Simulation summary

amorphous phase of SiO2, one HF molecule, at one cell's lowest site, centred 2.57 Å from the nearest atom of the undisturbed glass, closest contact H to O 1.66 Å | rev-vdW-DF2 on r2SCAN+rVV10 geometries (remark: not checked against measurements; a learned potential made the glass) | binding energy of the dissolved species in the host (free gas as zero, negative if bound): -0.45 eV
isolated neutral Rh–Ta atom pair, lowest electronic state found, relative to the separate atoms | scalar-relativistic ωB97M-V (remark: not checked against measurements) | interaction energy ΔE_int at 0.8 Å: 635.1 eV | interaction energy ΔE_int at 0.9 Å: 371.4 eV | interaction energy ΔE_int at 1 Å: 220.1 eV
the reaction MoI2* → MoI* + I* on Mo(110) precovered with 6.2 O per nm², 1.12 nm² cell | harmonic transition-state theory on r2SCAN+rVV10//rev-vdW-DF2 (remark: the same calculation in rev-vdW-DF2 missed its lab check on clean surfaces' barriers; the layer rearranges into a higher form than its reference, and a lower one may exist) | log10 of the forward rate constant in s⁻¹ at 200 °C: 7.3 | log10 of the forward rate constant in s⁻¹ at 300 °C: 8.2 | log10 of the forward rate constant in s⁻¹ at 400 °C: 8.9 | log10 of the site-normalized backward rate constant in s⁻¹ at unit coverages, 300 °C: 11.5
bare ruthenium(0001), tetrakis(dimethylamido)hafnium adsorbed on a full inhibitor layer of pivalic acid (bound by tBuCOOH → C5H9O2* + ½ H2; 3.8 per nm²), less one molecule per cell,, 1.57 nm² cell, gas at 10 Pa | transition-state theory on optB88-vdW//r2SCAN+rVV10 (remark: not checked against measurements; with estimated vibrations) | lg θeq for molecular adsorption at 250 °C, with no reactions considered: -3.9